Computed values

AlH(CH3) adsorbed on the I-precovered Al-terminated θ-CuAl2(001) surface (6.8 I atoms/nm²), 1.46 nm² of surface per periodic cell
functional: r2SCAN+rVV10//rev-vdW-DF2
remark: the same calculation in rev-vdW-DF2 missed its lab check on clean surfaces; the surface itself rearranges
formation energy from bulk Al and gaseous CH4: -0.30 eV

adsorbed Rh(c-CCHCHCHCH)(CO)2 on Rh(100)
functional: rev-vdW-DF2
remark: this method missed its lab check; an adsorbate's ring lies on the surface, and has nearly left its metal
E_form using solid Rh and CH4, H2O and H2 gases as references: 5.98 eV

CCCH2CH2CO on the (100) surface of iridium
functional: rev-vdW-DF2
remark: this method missed its lab check
formation energy taking CH4(g), H2O(g) and H2(g) as reference states: 3.88 eV